Relaxed structures from a DFT study of the reaction C5H10F3OSi* + H* → C5H11F3OSi at a full inhibitor layer of (dimethylamino)dimethyl(3,3,3-trifluoropropyl)silane (bound by SiMe2(C2H4CF3)(NMe2) + H* → SiC5H10F3* + C2H7N; 2.1 per nm²) on amorphous SiO2 with 4.1 OH per nm²

They can include metastable forms and reference structures, such as a clean host or a free molecule. Learned potentials proposed many of the starting structures, and made any amorphous part.

A slab (C15F9H39O60Si32), relaxed in r2SCAN+rVV10 with the first 34 atoms held:
155
Lattice="12.0481 0 0 -0.1842 12.0409 0 0 0 30" pbc="T T F"
H 6.495 8.504 6
H 1.397 2.37 6.221
H 5.891 4.253 6.189
H 11.44 11.547 6.235
O 0.269 11.591 6.618
O 0.771 2.226 6.933
O 8.161 3.645 7.092
H 10.633 4.226 7.212
Si 6.606 3.958 7.436
Si 6.571 8.685 7.449
Si 0.771 0.764 7.654
O 7.192 10.182 7.744
H 2.94 4.14 7.884
Si 9.444 3.98 8.027
O 5.941 2.668 8.148
O 7.549 7.546 8.092
O 5.076 8.57 8.086
O 2.237 0.405 8.21
O 6.488 5.182 8.481
O 9.145 0.083 8.704
O 11.695 0.874 8.784
O 9.067 5.368 8.81
O 3.884 10.753 8.875
O 9.703 2.679 8.951
Si 7.654 6.183 8.968
Si 7.948 10.878 9.001
Si 3.326 0.06 9.346
Si 10.2 1.178 9.301
Si 4.285 9.267 9.312
O 8.806 9.659 9.647
O 2.968 8.441 9.835
O 6.863 11.426 10.101
O 5.329 9.28 10.562
O 2.308 11.819 10.685
Si 3.015 4.3 9.33
O 3.028 5.896 9.461
O 4.472 1.161 9.657
Si 5.364 2.512 9.666
O 4.379 3.74 9.99
O 1.796 3.623 10.159
O 7.315 6.458 10.521
Si 2.86 7.023 10.573
O 6.533 2.615 10.793
O 10.352 1.097 10.903
Si 9.183 9.474 11.217
O 1.414 6.797 11.276
O 10.664 10.022 11.468
O 11.723 3.281 11.557
O 4.135 7.034 11.589
Si 1.289 3.322 11.67
Si 7.093 11.498 11.708
O 9.038 3.166 11.766
O 9.007 7.964 11.751
Si 10.451 2.358 11.929
Si 4.975 8.401 11.919
O 7.967 0.859 12.042
Si 7.604 2.432 12
Si 7.667 7.069 11.967
Si 2.007 0.301 12.132
O 8.148 10.346 12.108
O 1.965 1.936 12.206
O 0.315 11.837 12.337
O 6.413 7.96 12.517
O 1.67 4.585 12.658
Si 1.154 6.133 12.734
O 5.849 11.351 12.73
Si 11.42 10.617 12.764
O 3.995 9.262 12.865
O 7.959 5.923 13.051
O 2.745 11.615 13.248
O 11.677 6.187 13.305
O 0.265 9.367 13.274
O 10.758 1.813 13.413
O 7.078 2.773 13.492
O 1.918 7.173 13.741
O 10.354 11.227 13.842
Si 3.374 10.295 13.952
Si 1.141 8.5 14.321
H 7.888 10.229 14.261
Si 5.947 11.318 14.389
Si 10.293 0.691 14.476
O 9.34 4.217 14.487
Si 8.577 5.651 14.517
O 8.748 1.005 14.807
Si 7.381 1.898 14.856
F 4.252 3.054 14.922
H 4.543 6.357 14.899
Si 11.264 6.563 14.853
O 9.668 6.817 14.892
H 5.371 7.923 14.896
O 2.273 9.507 14.86
O 7.137 10.324 14.857
O 4.552 10.733 14.945
O 6.231 0.768 14.968
H 10.121 4.129 15.048
H 1.974 4.161 15.146
F 2.637 1.641 15.265
O 0.038 7.887 15.355
C 4.983 7.129 15.536
O 7.416 5.602 15.633
O 11.179 0.805 15.815
C 3.298 2.687 15.806
O 11.65 5.315 15.798
H 7.333 3.788 16.006
C 2.379 3.838 16.108
H 4.192 7.569 16.149
O 7.323 2.832 16.163
H 10.417 9.724 16.291
H 3.008 4.648 16.488
H 1.218 10.996 16.486
Si 6.356 6.475 16.593
H 0.676 2.649 16.684
H 7.662 8.556 16.655
H 9.023 10.688 16.787
F 3.925 2.226 16.903
C 10.05 10.418 17.049
C 1.26 3.484 17.087
Si 11.116 11.937 17.205
H 5.261 4.398 17.316
Si 0.116 4.938 17.341
H 1.85 6.721 17.448
C 7.306 7.846 17.404
C 0.872 11.478 17.405
H 1.655 0.347 17.515
F 2.97 9.394 17.67
H 10.046 3.748 17.809
C 5.698 5.251 17.846
H 1.681 3.156 18.043
H 8.172 7.477 17.96
H 10.004 9.88 18
C 1.017 6.39 18.073
H 6.668 8.4 18.098
H 0.345 7.243 18.193
H 7.523 4.175 18.35
C 10.623 4.537 18.298
H 9.99 5.428 18.353
H 4.878 5.744 18.383
H 9.707 1.292 18.478
H 0.525 9.632 18.512
C 10.726 0.93 18.64
C 1.114 10.549 18.594
C 2.549 10.114 18.733
H 11.372 1.794 18.801
C 6.73 4.737 18.848
F 3.392 11.152 18.863
H 1.418 6.139 19.059
F 5.553 2.734 19.317
H 10.827 4.214 19.321
H 7.197 5.554 19.405
H 0.845 11.026 19.54
H 10.72 0.344 19.562
F 2.718 9.326 19.821
C 6.133 3.81 19.872
F 5.186 4.425 20.618
F 7.072 3.358 20.732

A slab (C15F9H39O60Si32), relaxed in r2SCAN+rVV10 with the first 34 atoms held:
155
Lattice="12.0481 0 0 -0.1842 12.0409 0 0 0 30" pbc="T T F"
H 6.495 8.504 6
H 1.397 2.37 6.221
H 5.891 4.253 6.189
H 11.44 11.547 6.235
O 0.269 11.591 6.618
O 0.771 2.226 6.933
O 8.161 3.645 7.092
H 10.633 4.226 7.212
Si 6.606 3.958 7.436
Si 6.571 8.685 7.449
Si 0.771 0.764 7.654
O 7.192 10.182 7.744
H 2.94 4.14 7.884
Si 9.444 3.98 8.027
O 5.941 2.668 8.148
O 7.549 7.546 8.092
O 5.076 8.57 8.086
O 2.237 0.405 8.21
O 6.488 5.182 8.481
O 9.145 0.083 8.704
O 11.695 0.874 8.784
O 9.067 5.368 8.81
O 3.884 10.753 8.875
O 9.703 2.679 8.951
Si 7.654 6.183 8.968
Si 7.948 10.878 9.001
Si 3.326 0.06 9.346
Si 10.2 1.178 9.301
Si 4.285 9.267 9.312
O 8.806 9.659 9.647
O 2.968 8.441 9.835
O 6.863 11.426 10.101
O 5.329 9.28 10.562
O 2.308 11.819 10.685
Si 3.014 4.3 9.329
O 3.034 5.896 9.455
O 4.472 1.161 9.658
Si 5.363 2.513 9.665
O 4.375 3.739 9.99
O 1.793 3.627 10.16
O 7.315 6.457 10.522
Si 2.861 7.02 10.568
O 6.531 2.623 10.792
O 10.35 1.097 10.903
Si 9.18 9.473 11.219
O 1.414 6.789 11.266
O 10.664 10.013 11.475
O 11.723 3.279 11.561
O 4.133 7.034 11.587
Si 1.289 3.322 11.671
Si 7.093 11.502 11.706
O 9.038 3.169 11.764
O 9.002 7.964 11.754
Si 10.448 2.358 11.931
Si 4.975 8.399 11.916
O 7.961 0.866 12.036
Si 7.601 2.439 11.999
Si 7.664 7.067 11.97
Si 2.002 0.301 12.13
O 8.148 10.351 12.109
O 1.966 1.934 12.202
O 0.309 11.84 12.33
O 6.41 7.961 12.518
O 1.673 4.583 12.66
Si 1.155 6.131 12.726
O 5.844 11.357 12.724
Si 11.419 10.619 12.766
O 3.996 9.263 12.864
O 7.949 5.925 13.059
O 11.678 6.191 13.292
O 0.279 9.381 13.283
O 2.729 11.61 13.256
O 10.749 1.812 13.415
O 7.073 2.782 13.49
O 1.922 7.175 13.727
O 10.355 11.227 13.845
Si 3.37 10.29 13.949
Si 1.147 8.494 14.319
H 7.897 10.268 14.295
Si 5.939 11.336 14.379
Si 10.279 0.69 14.477
O 9.333 4.215 14.486
Si 8.574 5.651 14.524
O 8.722 0.981 14.775
H 4.585 6.011 14.783
Si 11.267 6.552 14.843
H 5.171 7.679 14.799
Si 7.375 1.902 14.852
O 9.673 6.815 14.887
O 2.287 9.49 14.874
O 7.124 10.345 14.866
O 4.548 10.736 14.943
O 6.206 0.786 14.959
H 10.122 4.125 15.035
F 4.35 3.211 15.097
F 2.699 1.804 15.188
H 2.086 4.342 15.299
C 4.866 6.844 15.434
O 0.048 7.874 15.351
O 7.43 5.609 15.653
O 11.136 0.818 15.828
O 11.656 5.297 15.772
C 3.336 2.774 15.877
H 3.98 7.161 15.988
H 7.387 3.764 16.073
H 1.252 11.509 16.147
O 7.347 2.803 16.177
C 2.417 3.907 16.245
H 10.492 9.701 16.211
H 7.756 8.29 16.474
H 0.693 2.656 16.606
Si 6.261 6.386 16.569
H 3.032 4.654 16.754
H 5.599 9.45 16.849
H 9.09 10.628 16.75
F 3.888 2.186 16.956
C 10.123 10.364 16.996
C 1.227 3.474 17.103
C 0.957 11.535 17.201
Si 11.16 11.902 17.185
Si 0.023 4.885 17.338
C 7.093 7.922 17.265
H 0.959 9.366 17.442
H 5.453 4.216 17.455
H 1.678 0.351 17.621
H 9.97 3.598 17.643
H 1.692 6.711 17.62
C 6.212 9.101 17.682
H 2.533 10.115 17.673
C 1.463 10.246 17.849
C 5.803 5.157 17.883
H 10.11 9.801 17.932
H 6.822 9.947 18.007
H 1.574 3.092 18.069
H 7.748 7.634 18.095
C 10.481 4.409 18.169
H 9.809 5.274 18.182
C 0.821 6.343 18.168
H 0.117 7.174 18.261
F 4.285 7.936 18.43
H 9.754 1.2 18.51
H 6.673 4.921 18.502
H 5.029 5.55 18.543
C 10.785 0.861 18.645
H 11.413 1.742 18.783
C 5.265 8.803 18.808
H 10.626 4.092 19.204
H 1.153 6.087 19.177
F 4.64 9.916 19.238
C 1.267 10.198 19.336
H 10.832 0.273 19.562
F -0.052 10.186 19.672
F 5.87 8.248 19.874
F 1.805 9.092 19.879
F 1.808 11.258 19.965

A slab (C10F6H28O59Si31), relaxed in r2SCAN+rVV10 with the first 34 atoms held:
134
Lattice="12.0481 0 0 -0.1842 12.0409 0 0 0 30" pbc="T T F"
H 6.495 8.504 6
H 1.397 2.37 6.221
H 5.891 4.253 6.189
H 11.44 11.547 6.235
O 0.269 11.591 6.618
O 0.771 2.226 6.933
O 8.161 3.645 7.092
H 10.633 4.226 7.212
Si 6.606 3.958 7.436
Si 6.571 8.685 7.449
Si 0.771 0.764 7.654
O 7.192 10.182 7.744
H 2.94 4.14 7.884
Si 9.444 3.98 8.027
O 5.941 2.668 8.148
O 7.549 7.546 8.092
O 5.076 8.57 8.086
O 2.237 0.405 8.21
O 6.488 5.182 8.481
O 9.145 0.083 8.704
O 11.695 0.874 8.784
O 9.067 5.368 8.81
O 3.884 10.753 8.875
O 9.703 2.679 8.951
Si 7.654 6.183 8.968
Si 7.948 10.878 9.001
Si 3.326 0.06 9.346
Si 10.2 1.178 9.301
Si 4.285 9.267 9.312
O 8.806 9.659 9.647
O 2.968 8.441 9.835
O 6.863 11.426 10.101
O 5.329 9.28 10.562
O 2.308 11.819 10.685
Si 3.037 4.302 9.328
O 3.102 5.899 9.424
O 4.474 1.156 9.656
Si 5.368 2.504 9.663
O 4.39 3.731 9.996
O 1.819 3.65 10.176
O 7.291 6.388 10.535
Si 2.89 7.01 10.543
O 6.537 2.601 10.79
O 10.328 1.076 10.901
O 1.431 6.765 11.189
Si 9.168 9.456 11.217
O 11.706 3.256 11.48
O 10.65 9.975 11.521
O 4.14 7.034 11.586
Si 1.262 3.322 11.663
O 8.984 7.925 11.651
Si 7.091 11.494 11.71
O 9.038 3.178 11.751
Si 10.441 2.354 11.903
Si 4.978 8.398 11.921
Si 7.611 2.434 11.99
Si 7.663 7.041 11.958
Si 1.972 0.283 12.129
O 7.962 0.858 12.06
O 8.127 10.324 12.108
O 1.924 1.923 12.207
O 0.287 11.8 12.326
O 6.415 7.944 12.51
O 1.556 4.597 12.662
Si 1.099 6.165 12.652
O 5.835 11.372 12.728
Si 11.374 10.611 12.814
O 4.005 9.262 12.879
O 8.002 5.967 13.126
O 11.589 6.383 13.06
O 2.682 11.581 13.268
O 10.725 1.856 13.399
O 0.189 9.38 13.422
O 7.117 2.816 13.484
O 1.892 7.17 13.667
O 10.304 11.275 13.845
Si 3.341 10.265 13.967
O 9.495 7.71 14.422
Si 1.111 8.428 14.358
H 7.874 10.248 14.359
Si 5.914 11.363 14.383
Si 10.289 0.742 14.486
Si 10.908 6.839 14.477
Si 8.64 6.275 14.596
O 8.74 1.046 14.834
Si 7.38 1.938 14.85
H 4.667 6.462 14.93
O 2.271 9.429 14.889
O 7.083 10.37 14.896
O 4.512 10.778 14.943
O 6.207 0.825 14.952
O 10.066 5.498 14.968
H 5.343 8.097 14.959
O 0.005 7.66 15.318
C 4.99 7.275 15.585
O 7.557 6.064 15.738
O 11.215 0.867 15.778
H 7.385 3.877 16
O 7.337 2.923 16.119
H 4.123 7.628 16.144
H 1.268 11.509 16.176
H 10.45 9.871 16.402
Si 6.361 6.744 16.714
H 7.902 8.601 16.79
H 9.103 10.875 16.933
H 5.725 9.774 17.109
Si 11.41 0.054 17.222
C 10.132 10.584 17.168
C 1.005 11.639 17.231
H 5.393 4.567 17.378
C 7.19 8.218 17.529
H 1.776 0.458 17.57
H 0.898 9.499 17.656
H 2.517 10.177 17.798
C 5.892 5.393 17.89
C 6.315 9.401 17.949
C 1.459 10.382 17.975
H 10.121 10.065 18.128
H 6.928 10.231 18.309
H 9.875 1.547 18.417
H 6.776 4.987 18.388
H 7.791 7.879 18.379
H 11.53 2.148 18.498
C 10.917 1.245 18.552
F 4.409 8.178 18.649
H 5.217 5.766 18.662
C 5.343 9.083 19.048
F 4.668 10.178 19.445
C 1.29 10.478 19.465
H 11.026 0.823 19.551
F -0.019 10.599 19.815
F 1.922 11.545 19.986
F 5.939 8.562 20.135
F 1.756 9.387 20.095
